Relaxed structures from a DFT study of interstitial H near the interface of SiO2 on GaN(1-100)

They can include metastable forms and reference structures, such as a clean host or a free molecule. Learned potentials proposed many of the starting structures, and made any amorphous part.

A periodic cell (Ga80H5N80O70Si35, charge +1), relaxed in r2SCAN:
270
Lattice="12.7344 0 0 0 10.3688 0 -0.7418 0.9081 25.2844" pbc="T T T"
N 10.897 4.717 0.415
N 4.58 4.857 0.629
Ga 1.412 8.05 0.61
N 10.855 9.925 0.625
N 1.474 10.042 0.598
Ga 1.423 2.812 0.676
Ga 10.919 2.79 0.687
N 7.719 4.627 0.694
N 1.404 4.762 0.665
Ga 10.944 7.931 0.671
Ga 7.739 8.024 0.696
Ga 4.603 2.903 0.805
Ga 4.558 8.072 0.81
N 4.632 10.028 0.818
Ga 7.733 2.717 0.931
N 7.707 9.999 0.892
Ga 12.552 0.24 1.512
Ga 12.505 5.444 1.486
N 12.518 2.193 1.56
Ga 9.328 5.384 1.561
Ga 2.979 5.492 1.604
N 9.351 7.331 1.63
N 12.559 7.395 1.592
Ga 9.34 0.219 1.734
Ga 3 0.29 1.696
N 2.989 2.242 1.673
N 9.418 2.164 1.71
Ga 6.171 5.44 1.661
N 2.929 7.433 1.68
N 6.17 7.383 1.687
Ga 6.152 0.275 1.84
N 6.128 2.215 1.824
N 12.512 4.791 3.347
Ga 12.523 2.832 3.431
N 2.978 4.815 3.434
N 9.355 4.78 3.417
Ga 12.541 8.013 3.44
N 12.534 9.979 3.371
Ga 9.378 2.831 3.532
Ga 2.977 2.861 3.505
N 6.16 4.807 3.493
Ga 2.951 8.032 3.513
Ga 6.166 8.006 3.533
Ga 9.357 7.978 3.482
N 9.361 9.937 3.522
N 2.975 9.989 3.498
Ga 6.159 2.859 3.609
N 6.158 9.955 3.607
Ga 10.971 0.228 4.391
Ga 1.365 0.252 4.381
N 1.366 2.208 4.375
N 7.786 2.19 4.442
N 10.97 2.185 4.407
Ga 1.363 5.433 4.351
Ga 4.554 5.447 4.411
Ga 7.772 5.427 4.402
Ga 10.953 5.425 4.357
N 1.363 7.384 4.417
N 4.548 7.392 4.427
N 7.771 7.371 4.424
N 10.965 7.374 4.391
Ga 7.775 0.231 4.464
Ga 4.548 0.252 4.466
N 4.546 2.206 4.452
Ga 1.37 2.836 6.227
Ga 10.948 2.83 6.247
N 1.37 4.79 6.193
N 4.565 4.795 6.24
N 7.769 4.784 6.233
N 10.944 4.785 6.199
Ga 10.963 8.008 6.247
N 1.374 9.973 6.213
N 10.958 9.963 6.223
Ga 4.56 2.842 6.279
Ga 7.774 2.831 6.279
Ga 1.378 8.017 6.263
Ga 4.553 8.017 6.278
Ga 7.765 8.009 6.271
N 4.552 9.968 6.275
N 7.767 9.961 6.278
N 2.957 2.193 7.147
Ga 2.957 5.43 7.148
N -0.208 2.189 7.157
N 6.17 2.193 7.163
N 9.365 2.19 7.183
Ga -0.21 5.424 7.157
Ga 6.17 5.425 7.161
Ga 9.364 5.419 7.163
N -0.193 7.376 7.208
N 2.959 7.382 7.206
N 6.155 7.375 7.172
N 9.373 7.37 7.161
Ga -0.199 10.603 7.168
Ga 2.954 10.607 7.172
Ga 6.157 10.605 7.172
Ga 9.371 10.603 7.168
Ga -0.218 2.829 8.991
Ga 2.965 2.83 8.977
Ga 6.171 2.834 9
Ga 9.35 2.828 9.031
N -0.215 4.785 8.994
N 2.958 4.788 8.975
N 6.175 4.787 8.994
N 9.36 4.778 8.999
Ga 6.148 8.01 9.017
Ga 9.378 8.01 8.999
N -0.199 9.958 8.995
N 2.96 9.964 8.996
N 6.151 9.96 8.989
N 9.361 9.966 8.994
Ga -0.174 8.01 9.07
Ga 2.961 8.018 9.07
N 1.375 2.169 9.867
N 4.571 2.177 9.869
N 10.94 2.192 9.948
Ga 1.374 5.446 9.919
Ga 4.563 5.433 9.884
Ga 7.774 5.399 9.942
N 7.771 7.352 9.866
Ga 1.384 10.572 9.949
Ga 4.555 10.586 9.918
Ga 7.744 10.617 9.884
Ga 10.953 10.601 9.922
N 7.747 2.204 9.955
Ga 10.936 5.405 9.961
N 4.555 7.383 9.987
N 10.959 7.359 9.959
N 1.406 7.391 10.088
Ga 1.381 2.858 11.649
Ga 4.557 2.835 11.673
N 1.363 4.821 11.727
N 4.566 4.793 11.685
Ga 7.778 8.025 11.654
N 4.536 9.949 11.735
N 10.955 9.943 11.735
N 7.728 9.97 11.681
Ga 7.719 2.825 11.822
Ga 10.947 2.838 11.79
N 7.79 4.767 11.799
N 10.911 4.786 11.81
Ga 10.964 7.994 11.785
N 1.39 9.922 11.77
Ga 4.579 8.015 11.857
Ga 1.416 8.002 12.031
N 2.955 2.216 12.53
N -0.159 2.134 12.626
N 6.255 7.325 12.619
Ga 9.331 10.573 12.604
N 6.097 2.13 12.729
N 9.342 2.138 12.651
Ga 2.988 5.402 12.663
Ga 6.152 5.369 12.661
N 9.326 7.412 12.659
Ga -0.197 10.533 12.709
Ga 6.139 10.536 12.675
Ga 2.966 10.604 12.731
Ga -0.21 5.357 12.765
Ga 9.344 5.432 12.812
N -0.238 7.31 12.923
N 3.105 7.357 13.12
H 9.368 2.414 13.636
Si 2.901 2.853 14.175
O 2.889 4.441 14.166
O 5.999 4.4 14.191
O 6.098 9.529 14.2
O 9.171 9.766 14.203
H 2.889 10.269 14.207
Si 0.042 2.747 14.259
Si 5.766 2.828 14.336
O -0.195 4.328 14.269
Si 6.378 7.956 14.268
Si 9.223 8.17 14.268
O -0.22 9.601 14.287
Si 12.155 8.061 14.532
O 9.442 5.024 14.59
O 1.515 2.291 14.799
O 4.282 2.344 14.831
Si 3.637 7.465 14.901
O 7.835 7.59 14.904
O 5.217 7.067 14.96
O 10.609 7.738 14.957
O 11.661 1.906 15.076
O 6.688 2.147 15.443
O 3.684 8.905 15.694
O 0.166 7.367 15.781
O 2.861 6.433 15.87
Si 9.34 4.707 16.16
O 7.877 4.154 16.542
Si 11.358 2.299 16.608
O 10.344 3.519 16.595
Si 7.253 2.713 16.841
O 8.227 1.494 17.2
O 0.009 2.765 17.286
O 9.63 5.867 17.25
Si 3.9 9.162 17.295
Si 0.108 7.575 17.399
O 10.776 1.052 17.454
Si 2.8 6.41 17.501
O 0.396 9.157 17.596
O 2.799 10.296 17.667
O 1.259 6.582 17.964
O 3.635 7.712 17.99
O 5.296 9.63 18.004
O 6.263 2.964 18.078
Si 9.356 1.088 18.23
O 3.436 5.092 18.188
O 11.501 7.265 18.234
Si 1.436 9.997 18.488
Si 10.131 6.512 18.632
Si 0.427 2.524 18.823
O 9.057 10.021 18.832
O 0.801 0.98 19.06
O 1.63 3.49 19.152
O 8.954 7.483 19.162
O 9.404 2.238 19.388
O 4.123 2.768 19.396
Si 3.107 4.014 19.36
Si 5.714 2.546 19.527
Si 5.642 9.841 19.599
O 1.825 9.033 19.703
O 11.95 2.945 19.801
Si 8.564 8.881 19.842
O 6.06 1.012 19.851
O 10.428 5.54 19.942
O 6.953 8.971 20.051
Si 10.612 2.369 20.452
O 4.329 9.546 20.526
O 6.348 3.417 20.754
O 3.165 4.649 20.838
Si 2.926 8.773 20.832
O 3.288 7.219 20.888
O 10.915 0.89 20.989
O 8.168 5.274 21.182
O 5.489 5.854 21.231
O 9.446 9.056 21.218
Si 9.764 5.058 21.338
Si 6.665 4.782 21.549
Si 3.884 5.894 21.525
O 10.121 3.454 21.591
O -0.634 8.953 21.768
Si 10.748 9.854 21.768
O 2.101 9.145 22.168
O 10.352 5.724 22.735
Si 0.616 9.275 22.794
O 3.486 5.819 23.108
O 0.322 10.863 23.116
O 6.673 4.683 23.179
O 10.555 10.36 23.297
H 10.164 2.99 23.361
O 2.634 0.943 23.84
O 8.21 11.023 23.788
O 8.269 6.607 23.925
O 5.441 11.111 23.879
Si 9.87 6.476 24.106
O 5.633 6.852 24.132
Si 6.89 5.872 24.248
O 0.556 8.422 24.163
Si 9.733 0.905 24.269
Si 1.094 1.299 24.256
O 10.13 2.564 24.256
O 0.729 2.855 24.355
Si 4.04 6.649 24.366
O 10.436 7.934 24.374
Si 6.871 1.183 24.54
Si 4.04 1.332 24.5
O 4.12 2.926 24.546
O 3.477 8.129 24.523
H 7.073 8.741 24.472
O 7.076 2.749 24.65
H 0.695 6.02 24.987

A periodic cell (Ga80H5N80O70Si35, net moment 1 μB), relaxed in r2SCAN:
270
Lattice="12.7344 0 0 0 10.3688 0 -0.7418 0.9081 25.2844" pbc="T T T"
N 10.906 4.692 0.395
Ga 10.918 2.716 0.583
N 4.591 4.843 0.624
N 10.861 9.882 0.634
N 1.48 10.027 0.562
Ga 1.419 2.79 0.699
N 7.729 4.628 0.679
N 1.411 4.744 0.666
Ga 10.934 7.938 0.687
Ga 7.742 8.029 0.686
Ga 1.412 8.076 0.693
Ga 4.61 2.883 0.798
Ga 4.569 8.063 0.8
N 4.636 10.016 0.806
Ga 7.744 2.709 0.921
N 7.71 9.997 0.882
Ga 12.526 0.24 1.502
Ga 12.495 5.4 1.489
N 12.523 2.183 1.565
Ga 9.348 5.354 1.555
Ga 2.987 5.467 1.605
N 9.351 7.307 1.605
N 12.564 7.37 1.578
Ga 9.351 0.216 1.724
Ga 3.01 0.287 1.694
N 2.999 2.231 1.679
N 9.415 2.159 1.706
Ga 6.185 5.427 1.661
N 2.936 7.418 1.666
N 6.171 7.373 1.672
Ga 6.162 0.273 1.832
N 6.13 2.212 1.817
N 12.515 4.777 3.347
Ga 12.52 2.814 3.422
N 2.982 4.805 3.432
N 9.357 4.768 3.413
Ga 12.54 8.003 3.444
N 12.539 9.963 3.363
Ga 2.979 2.849 3.51
Ga 9.38 2.816 3.517
N 6.164 4.798 3.488
Ga 2.955 8.023 3.518
Ga 6.168 7.999 3.523
Ga 9.357 7.968 3.468
N 9.359 9.924 3.515
N 2.975 9.976 3.488
Ga 6.161 2.849 3.604
N 6.158 9.947 3.597
Ga 1.363 5.42 4.349
Ga 1.363 0.245 4.375
Ga 10.97 0.217 4.383
N 1.367 2.198 4.375
N 7.785 2.181 4.439
N 10.969 2.172 4.404
Ga 4.559 5.436 4.408
Ga 7.777 5.416 4.396
Ga 10.952 5.41 4.352
N 1.367 7.373 4.41
N 4.552 7.382 4.419
N 7.772 7.361 4.412
N 10.963 7.361 4.381
Ga 4.551 0.244 4.46
Ga 7.777 0.224 4.456
N 4.55 2.197 4.452
Ga 1.368 2.828 6.222
Ga 10.945 2.821 6.238
N 1.37 4.783 6.193
N 4.565 4.788 6.239
N 7.767 4.778 6.231
N 10.942 4.777 6.198
Ga 10.96 8.001 6.238
N 1.374 9.965 6.21
N 10.956 9.954 6.219
Ga 4.56 2.835 6.276
Ga 7.773 2.824 6.271
Ga 1.377 8.011 6.258
Ga 4.553 8.011 6.272
Ga 7.764 8.003 6.26
N 4.552 9.961 6.27
N 7.764 9.954 6.273
N 2.957 2.187 7.144
Ga 2.957 5.425 7.143
N -0.21 2.183 7.154
N 6.169 2.188 7.164
N 9.362 2.184 7.181
Ga 6.17 5.42 7.156
Ga 9.361 5.413 7.156
Ga 12.523 5.418 7.15
N -0.195 7.37 7.203
N 2.96 7.377 7.203
N 6.155 7.37 7.168
N 9.37 7.364 7.156
Ga -0.202 10.597 7.159
Ga 2.953 10.602 7.165
Ga 6.156 10.6 7.166
Ga 9.368 10.597 7.16
Ga -0.223 2.828 8.982
Ga 2.962 2.83 8.969
Ga 6.168 2.833 8.995
Ga 9.344 2.826 9.023
N -0.219 4.784 8.993
N 2.956 4.787 8.975
N 6.171 4.786 8.995
N 9.354 4.776 8.999
Ga 6.145 8.009 9.011
Ga 9.372 8.009 8.989
N -0.203 9.957 8.991
N 2.958 9.962 8.993
N 6.147 9.959 8.987
N 9.354 9.963 8.991
Ga -0.177 8.009 9.059
Ga 2.958 8.017 9.063
N 1.371 2.169 9.861
N 4.566 2.178 9.867
N 10.934 2.192 9.943
Ga 1.37 5.449 9.911
Ga 4.558 5.435 9.879
Ga 7.769 5.399 9.937
N 7.766 7.352 9.866
Ga 1.38 10.574 9.938
Ga 4.551 10.587 9.911
Ga 7.739 10.617 9.878
Ga 10.947 10.602 9.91
N 7.743 2.204 9.956
Ga 10.931 5.405 9.951
N 4.552 7.385 9.988
N 10.954 7.359 9.953
N 1.403 7.392 10.085
Ga 1.374 2.865 11.636
Ga 4.548 2.842 11.663
N 1.358 4.828 11.723
N 4.558 4.8 11.685
Ga 7.771 8.029 11.65
N 10.947 9.947 11.728
N 4.53 9.955 11.735
N 7.72 9.974 11.681
Ga 7.711 2.829 11.816
Ga 10.938 2.843 11.777
N 7.783 4.772 11.801
N 10.905 4.79 11.806
Ga 10.956 7.999 11.772
N 1.385 9.928 11.765
Ga 4.572 8.02 11.854
Ga 1.411 8.007 12.017
N 2.946 2.225 12.525
N -0.166 2.142 12.617
N 9.335 2.143 12.649
N 6.249 7.331 12.626
Ga 9.325 10.579 12.597
N 6.085 2.139 12.726
Ga 2.98 5.413 12.659
Ga 6.145 5.375 12.655
N 9.321 7.417 12.658
Ga -0.205 10.54 12.694
Ga 6.132 10.544 12.671
Ga 2.959 10.612 12.723
Ga -0.217 5.363 12.753
Ga 9.34 5.435 12.805
N -0.245 7.317 12.913
N 3.103 7.367 13.132
H 9.364 2.421 13.632
Si 0.031 2.757 14.243
Si 2.885 2.864 14.165
O 5.983 4.412 14.193
O 2.872 4.452 14.166
O 6.095 9.541 14.203
O 9.172 9.772 14.199
H 2.884 10.284 14.201
Si 5.745 2.839 14.325
O -0.202 4.338 14.263
Si 6.375 7.968 14.268
Si 9.222 8.176 14.263
O -0.232 9.615 14.278
Si 12.149 8.072 14.511
O 9.452 5.018 14.585
O 1.5 2.299 14.792
O 4.263 2.357 14.829
Si 3.632 7.481 14.902
O 7.833 7.601 14.906
O 5.213 7.093 14.979
O 10.608 7.744 14.955
O 11.645 1.92 15.06
O 6.658 2.15 15.432
O 3.664 8.92 15.709
O 0.177 7.385 15.757
O 2.861 6.448 15.879
Si 9.349 4.708 16.154
O 7.891 4.136 16.527
Si 11.361 2.297 16.597
O 10.373 3.541 16.612
Si 7.259 2.698 16.816
O 8.239 1.469 17.12
O 9.605 5.887 17.232
O 0.025 2.725 17.275
Si 3.88 9.18 17.305
O 10.775 1.037 17.426
Si 0.097 7.598 17.369
Si 2.779 6.428 17.504
O 0.407 9.174 17.58
O 2.789 10.318 17.699
O 1.233 6.597 17.957
O 3.604 7.734 18.009
O 5.271 9.652 18.02
O 6.296 2.935 18.078
Si 9.348 1.097 18.186
O 3.413 5.114 18.199
O 11.469 7.325 18.174
Si 1.421 10.005 18.502
Si 10.109 6.567 18.596
Si 0.412 2.514 18.824
O 9.01 10.064 18.839
O 0.771 0.969 19.099
O 1.641 3.453 19.137
O 8.924 7.537 19.113
O 9.383 2.288 19.291
O 4.158 2.819 19.41
Si 3.098 4.025 19.363
Si 5.744 2.569 19.538
Si 5.611 9.863 19.615
O 1.794 9.035 19.725
O 11.929 2.958 19.773
Si 8.52 8.909 19.831
O 6.036 1.027 19.884
O 10.437 5.64 19.914
O 6.91 8.976 20.051
Si 10.548 2.443 20.405
O 4.291 9.566 20.542
O 6.409 3.443 20.743
O 3.109 4.663 20.84
Si 2.907 8.764 20.837
O 3.285 7.221 20.909
O 10.802 0.96 20.968
O 8.152 5.405 21.117
O 5.462 5.832 21.227
O 9.377 9.091 21.221
Si 9.746 5.126 21.291
O 10.038 3.541 21.464
Si 6.698 4.823 21.532
Si 3.866 5.88 21.537
O 12.024 9.05 21.681
Si 10.643 9.946 21.763
O 2.043 9.096 22.183
O 10.346 5.791 22.682
Si 0.544 9.385 22.655
O 3.476 5.801 23.116
O 0.334 10.934 23.062
O 6.765 4.734 23.156
O 10.542 10.38 23.313
O 2.648 0.888 23.813
O 8.229 11.053 23.8
O 5.444 11.085 23.864
O 8.304 6.693 23.965
Si 9.898 6.441 24.104
O 5.632 6.848 24.11
H -0.707 8.18 24.109
O 0.289 8.474 24.074
Si 1.127 1.313 24.244
Si 6.926 5.91 24.249
Si 9.76 1.026 24.281
O 10.131 2.585 24.342
O 0.815 2.87 24.36
Si 4.043 6.63 24.372
O 10.59 7.883 24.365
Si 6.877 1.184 24.527
Si 4.048 1.31 24.486
O 4.075 2.905 24.528
O 3.434 8.1 24.516
H 7.037 8.757 24.459
O 6.966 2.759 24.632
H 0.715 5.949 24.973

A periodic cell (Ga80H5N80O70Si35, charge -1), relaxed in r2SCAN:
270
Lattice="12.7344 0 0 0 10.3688 0 -0.7418 0.9081 25.2844" pbc="T T T"
N 10.908 4.689 0.377
N 1.487 10.028 0.55
Ga 10.921 2.715 0.576
N 4.597 4.844 0.616
N 10.861 9.882 0.625
Ga 1.422 2.79 0.692
N 7.733 4.629 0.669
N 1.415 4.743 0.658
Ga 10.936 7.937 0.687
Ga 7.745 8.029 0.683
Ga 1.415 8.075 0.693
Ga 4.614 2.884 0.795
Ga 4.571 8.065 0.799
N 4.64 10.02 0.797
Ga 7.749 2.71 0.917
N 7.713 9.999 0.874
Ga 12.53 0.238 1.498
Ga 12.497 5.398 1.486
N 12.526 2.182 1.555
Ga 9.355 5.354 1.554
Ga 2.989 5.466 1.603
N 9.351 7.307 1.598
N 12.566 7.369 1.572
Ga 9.354 0.215 1.722
Ga 3.013 0.288 1.691
N 3.002 2.232 1.671
N 9.418 2.158 1.7
Ga 6.189 5.428 1.661
N 2.941 7.417 1.66
N 6.174 7.374 1.666
Ga 6.165 0.273 1.829
N 6.134 2.212 1.811
N 12.519 4.773 3.343
Ga 12.523 2.812 3.417
N 2.987 4.803 3.428
N 9.36 4.765 3.409
Ga 12.542 8 3.442
N 12.543 9.96 3.357
Ga 2.981 2.848 3.507
Ga 9.384 2.813 3.515
N 6.167 4.796 3.485
Ga 2.959 8.02 3.516
Ga 6.171 7.997 3.521
Ga 9.359 7.966 3.465
N 9.362 9.922 3.511
N 2.98 9.974 3.483
Ga 6.165 2.847 3.602
N 6.161 9.945 3.592
Ga 1.366 5.416 4.348
Ga 10.956 5.407 4.349
Ga 1.365 0.241 4.372
Ga 10.974 0.214 4.38
N 1.371 2.195 4.371
N 4.553 2.194 4.448
N 7.788 2.178 4.436
N 10.972 2.169 4.4
Ga 4.562 5.434 4.406
Ga 7.781 5.414 4.395
N 1.37 7.37 4.407
N 4.557 7.38 4.417
N 7.774 7.359 4.409
N 10.964 7.358 4.377
Ga 4.554 0.242 4.458
Ga 7.78 0.221 4.454
Ga 1.371 2.825 6.218
Ga 10.948 2.819 6.235
N 1.374 4.78 6.193
N 4.568 4.786 6.238
N 7.769 4.776 6.231
N 10.945 4.774 6.197
Ga 10.962 7.997 6.235
N 1.377 9.962 6.209
N 10.958 9.951 6.218
Ga 4.563 2.833 6.273
Ga 7.775 2.823 6.269
Ga 1.38 8.008 6.256
Ga 4.556 8.008 6.27
Ga 7.766 8 6.258
N 4.555 9.958 6.269
N 7.766 9.951 6.272
N 2.96 2.184 7.144
Ga -0.209 5.416 7.148
Ga 2.959 5.423 7.142
N -0.207 2.18 7.153
N 6.172 2.185 7.164
N 9.364 2.181 7.181
Ga 6.172 5.418 7.155
Ga 9.364 5.41 7.154
N -0.193 7.367 7.201
N 2.963 7.375 7.203
N 6.158 7.368 7.169
N 9.372 7.362 7.156
Ga -0.199 10.594 7.155
Ga 2.956 10.599 7.163
Ga 6.159 10.598 7.164
Ga 9.37 10.595 7.158
Ga -0.221 2.826 8.979
Ga 2.965 2.828 8.965
Ga 6.171 2.832 8.993
Ga 9.346 2.825 9.02
N -0.217 4.781 8.995
N 2.959 4.784 8.978
N 6.173 4.784 8.998
N 9.356 4.774 9.001
Ga 6.147 8.007 9.009
Ga 9.374 8.007 8.988
N -0.201 9.955 8.992
N 2.961 9.96 8.995
N 6.149 9.957 8.99
N 9.356 9.961 8.993
Ga -0.175 8.006 9.055
Ga 2.961 8.015 9.061
N 1.373 2.167 9.862
N 4.569 2.176 9.869
N 10.937 2.19 9.945
Ga 1.373 5.448 9.909
Ga 4.56 5.435 9.879
Ga 7.771 5.399 9.935
Ga 10.934 5.404 9.948
N 7.769 7.351 9.871
Ga 1.382 10.572 9.935
Ga 4.554 10.585 9.91
Ga 7.742 10.616 9.877
Ga 10.949 10.6 9.907
N 7.745 2.203 9.959
N 4.555 7.384 9.993
N 10.956 7.357 9.954
N 1.405 7.391 10.087
Ga 1.376 2.865 11.631
Ga 4.55 2.844 11.66
N 1.359 4.827 11.726
N 4.561 4.801 11.689
Ga 7.773 8.029 11.651
N 10.949 9.947 11.73
N 4.533 9.956 11.739
N 7.722 9.974 11.685
Ga 7.713 2.83 11.813
Ga 10.939 2.843 11.774
N 7.785 4.773 11.805
N 10.907 4.791 11.809
Ga 10.958 7.999 11.769
N 1.387 9.929 11.768
Ga 4.573 8.02 11.854
Ga 1.415 8.005 12.012
N 2.948 2.228 12.528
N -0.164 2.142 12.619
N 6.252 7.333 12.635
Ga 9.327 10.58 12.595
N 6.086 2.14 12.731
N 9.337 2.144 12.651
Ga 2.982 5.417 12.658
Ga 6.147 5.376 12.655
N 9.324 7.418 12.664
Ga -0.202 10.539 12.691
Ga 6.134 10.544 12.671
Ga 2.961 10.613 12.722
Ga -0.215 5.364 12.751
Ga 9.342 5.436 12.801
N -0.244 7.318 12.918
N 3.112 7.368 13.148
H 9.366 2.424 13.634
Si 0.034 2.759 14.241
Si 2.886 2.868 14.164
O 5.984 4.416 14.199
O 2.873 4.455 14.168
O 6.101 9.545 14.211
O 9.18 9.776 14.203
H 2.887 10.293 14.203
Si 5.744 2.843 14.323
O -0.203 4.34 14.268
Si 6.382 7.972 14.273
Si 9.227 8.179 14.264
O -0.23 9.617 14.283
Si 12.152 8.074 14.509
O 9.451 5.017 14.587
O 1.502 2.304 14.797
O 4.263 2.364 14.836
Si 3.641 7.481 14.904
O 7.84 7.608 14.915
O 5.224 7.102 14.999
O 10.611 7.748 14.963
O 11.648 1.922 15.063
O 6.657 2.154 15.434
O 3.663 8.921 15.715
O 0.181 7.387 15.758
O 2.872 6.448 15.888
Si 9.351 4.71 16.153
O 7.894 4.14 16.538
Si 11.364 2.301 16.596
O 10.374 3.543 16.619
Si 7.261 2.701 16.814
O 8.243 1.473 17.116
O 9.611 5.891 17.229
O 0.027 2.73 17.278
Si 3.883 9.182 17.307
O 10.78 1.041 17.429
Si 0.102 7.602 17.366
Si 2.784 6.433 17.51
O 0.411 9.179 17.579
O 2.796 10.323 17.705
O 1.237 6.603 17.96
O 3.608 7.739 18.017
O 5.275 9.654 18.021
O 6.297 2.93 18.078
Si 9.35 1.102 18.183
O 3.417 5.119 18.208
O 11.474 7.33 18.174
Si 1.425 10.008 18.503
Si 10.113 6.571 18.591
Si 0.413 2.517 18.825
O 9.007 10.069 18.835
O 0.774 0.973 19.099
O 1.643 3.456 19.138
O 8.928 7.542 19.106
O 9.383 2.293 19.287
O 4.158 2.818 19.408
Si 3.1 4.026 19.367
Si 5.745 2.568 19.538
Si 5.612 9.862 19.617
O 1.797 9.037 19.724
O 11.93 2.961 19.774
Si 8.524 8.912 19.828
O 6.034 1.026 19.887
O 10.439 5.641 19.906
O 6.913 8.976 20.049
Si 10.547 2.446 20.402
O 4.293 9.561 20.542
O 6.41 3.443 20.739
O 3.111 4.658 20.845
Si 2.908 8.759 20.838
O 3.285 7.215 20.896
O 10.801 0.96 20.955
O 8.151 5.405 21.099
O 5.462 5.83 21.217
O 9.381 9.093 21.214
Si 9.745 5.13 21.285
O 10.035 3.544 21.458
Si 6.7 4.825 21.527
Si 3.867 5.88 21.538
O 12.028 9.056 21.667
Si 10.648 9.948 21.758
O 2.044 9.088 22.18
O 10.348 5.799 22.667
Si 0.544 9.382 22.654
O 6.772 4.733 23.147
O 3.474 5.807 23.112
O 0.342 10.934 23.051
O 10.546 10.386 23.303
O 2.656 0.893 23.797
O 8.23 11.053 23.788
O 8.305 6.692 23.944
O 5.448 11.091 23.852
Si 9.9 6.442 24.097
O 5.636 6.844 24.089
H 12.019 8.177 24.102
O 0.285 8.469 24.061
Si 1.134 1.314 24.238
Si 6.931 5.91 24.244
Si 9.76 1.026 24.277
O 10.131 2.584 24.328
O 0.82 2.87 24.347
Si 4.049 6.634 24.371
O 10.588 7.887 24.351
Si 6.88 1.185 24.522
Si 4.052 1.313 24.481
O 4.08 2.909 24.519
O 3.446 8.106 24.506
H 7.03 8.758 24.454
O 6.971 2.76 24.625
H 0.718 5.953 24.966
